Within DFT (r2SCAN), a Ga atom (with a share of the trapped electrons; neighbours O at 1.94, 2.04 and 2.04 Å; H at 1.73 Å; nearest metal In at 2.66 Å; 1.53 Å from the defect) at an O vacancy holding one H (charge -1; as H on metal; the missing O was bonded to 1 In, 1 Ga and 1 Zn; nearest metals Ga at 1.5 Å, In at 1.9 Å, Zn at 2.4 Å, Ga at 3.4 Å and Ga at 3.6 Å) in amorphous 2:1:1 indium-gallium-zinc oxide (remark: a learned potential made the glass; it may ionize in a larger cell; metals trap two of the electrons, and in HSE06 such forms are almost never as stable as charge +1) is found to have a number of s electrons gained within the atom's sphere on introducing the defect of 0.06.
A Ga atom (with a share of the trapped electrons; neighbours O at 1.89, 1.90 and 2.00 Å; nearest metal Ga at 2.65 Å; 1.51 Å from the defect) at an O vacancy (charge 0; the missing O was bonded to 2 Ga and 2 Zn; nearest metals Ga at 1.5 Å, Ga at 1.6 Å, Zn at 2.5 Å, Zn at 2.8 Å and Zn at 3.3 Å) in amorphous 1:1:4 indium-gallium-zinc oxide was studied in HSE06 on r2SCAN geometries (remark: such values missed their lab check; a learned potential made the glass; includes a lasting rearrangement of the glass; the sign means little, as η is near 1), where its C_Q(⁷¹Ga) equals 18.9 MHz and its ηQ equals 0.87.
The reaction SnI* + F* + SiI4(g) → SnI2* + SiFI3(g) at a top Sn atom (originally bonded to 6 F) on (001) facet of SnF4 (1.65 nm² slab cell) was studied in r2SCAN+rVV10 (remark: not checked against measurements; a state may be metastable), where its ligand-uptake reaction energy equals 0.17 eV.
In on Ga's site next to a vacancy of O in beta-Ga2O3 [C2/m] (in its lowest form at each charge) was studied in DD-r2SCAN (remark: not checked against measurements), where its relaxation volume in charge state 0 equals 3.2 Å³, its biaxial strain coefficient of the formation energy, (001) plane, tensile strain positive, charge state q = 0 equals -6 meV/% and its dE_f/dε (uniaxial stress ∥ [100], tensile ε > 0, q = 0) equals -43 meV/%.
an adlayer of atomic H on Al/Cu-terminated η2-CuAl(001) (axes b < c < a) (slab cell with a surface area of 1.23 nm²) was studied in r2SCAN+rVV10//rev-vdW-DF2 (remark: not checked against measurements; the surface itself rearranges), where its average formation energy per adsorbate at a coverage of 12.2 nm⁻², relative to gas-phase H2 equals -0.03 eV, its average formation energy per adsorbate at a coverage of 14.6 nm⁻², relative to gas-phase H2 equals -0.04 eV, its average formation energy per adsorbate at a coverage of 16.2 nm⁻², relative to gas-phase H2 equals -0.03 eV and its average formation energy per adsorbate at a coverage of 20.3 nm⁻², relative to gas-phase H2 equals 0.02 eV.
An O atom (bonded to 4 In; to 3 In without the defect; 2.90 Å from the defect) at an O vacancy holding one H (charge -1; as H on metal; the missing O was bonded to 4 In; nearest metals In at 1.9 Å, In at 2.0 Å, In at 2.3 Å, In at 2.9 Å and Zn at 3.7 Å) in amorphous indium-zinc oxide (5:1 In:Zn) was studied in LAK on r2SCAN geometries (remark: such values missed their lab check; a learned potential made the glass; it may ionize in a larger cell; metals trap two of the electrons, and in HSE06 such forms are almost never as stable as charge +1), where its C_Q (e²qQ/h) of ¹⁷O equals 3.34 MHz.
Within DFT (r2SCAN), Re on Pb's site in PbZrO3 [Pbam] (on the 4h site with 8 O neighbours at a mean 2.73 Å) (remark: the spin is unsure) is found to have an unpaired-spin count for q = +5 of 0.0, an unpaired-spin count for q = +4 of 1, an unpaired-spin count for q = +3 of 2, an unpaired-spin count for q = +2 of 3, an unpaired-spin count for q = 0 of 3 and an unpaired-spin count for q = -1 of 2.
the reactant complex of the gas-phase protolysis SiH2(N(CH3)2)(OH) + H2O → SiH(N(CH3)2)(OH)2 + H2 (total electron spin 0) was studied in r2SCAN-D4//ωB97X-D3(BJ) (remark: not checked against measurements), where its H(298 K) − ΣH(free reactants, 298 K) equals -31.3 kJ mol⁻¹.
Within transition-state theory with Eckart tunneling on CCSD(T)//ωB97X-D3(BJ), the protolytic elimination of HCl from GeCl4 + CH3CH2OH to form GeCl3OCH2CH3 in the gas phase (remark: the same calculation in ωB97M-V missed its lab check on rates; its basis overbinds saddles with such heavy atoms, so the barrier is probably too low) is found to have a log10 k_HPL at 100 °C (k in cm³/molecule/s) of -24.1, a log10 k_HPL at 200 °C (k in cm³/molecule/s) of -22.1, a log10 k_HPL at 300 °C (k in cm³/molecule/s) of -20.8 and a log10 k_HPL at 400 °C (k in cm³/molecule/s) of -19.8.
An N vacancy (charge -1; 3.4 Å into the amorphous Si3N4 from the interface at the Ga face (0001) of GaN; nearest its centre are Si at 1.3 Å, Si at 1.7 Å and Si at 1.8 Å) in a stack of Si3N4 on the polar faces of GaN was studied in PBEsol on HSE06 geometries (remark: atoms' shifts narrowly missed their lab check; one small model of the interface), where its initial-state Si 2p BE with the defect minus that without it, for one atom 1.3 Å from the defect center equals -0.20 eV, its initial-state Si 2p BE with the defect minus that without it, for one atom 1.7 Å from the defect center equals -1.17 eV, its initial-state Si 2p BE with the defect minus that without it, for one atom 1.8 Å from the defect center equals -1.03 eV, its initial-state N 1s BE with the defect minus that without it, for one atom 2.5 Å from the defect center equals -0.11 eV, its initial-state N 1s BE with the defect minus that without it, for one atom 2.7 Å from the defect center equals -0.61 eV and its change in N 1s binding energy on introducing the defect (initial-state model, 3-atom average for the lower-valued of 2 kinds of site 2.8 Å from the defect centre) equals -0.41 eV.
Within binary-encounter-Bethe (BEB) theory on G0W0 levels//ωB97X-D3(BJ), gaseous B(tBu)Cl2 (name: (tert-butyl)dichloroborane) (remark: not checked against measurements) is found to have a total electron impact ionisation cross-section at 12 eV of 0.169 Å², a total electron impact ionisation cross-section at 15 eV of 2.17 Å², a total electron impact ionisation cross-section at 20 eV of 6.91 Å², a total electron impact ionisation cross-section at 30 eV of 13.7 Å², a total electron impact ionisation cross-section at 50 eV of 19.1 Å² and a total electron impact ionisation cross-section at 70 eV of 20.1 Å².
the gas-phase abstraction Ir(acac)(CO)2 + F → Ir(CH3C(O)CHC(CH2)O)(CO)2 + HF (acac: acetylacetonate) was studied in r2SCAN-D4//ωB97X-D3(BJ) (remark: the same calculation in ωB97M-V missed its lab check on transition metals' reaction enthalpies), where its H(products) − H(reactants) at 298 K equals -184.8 kJ mol⁻¹.